Within PBEsol, an isolated W adatom on Cu(100) with 25% Mn in the top layer (remark: the same calculation in r2SCAN+rVV10 missed its lab check on metal adatoms; the adatom is metastable, as it's lower once it enters or rearranges the surface; functionals disagree on its spin; the added element's arrangement is assumed) is found to have an energy of adsorption from the free atom (negative for stable adsorption) of -5.495 eV.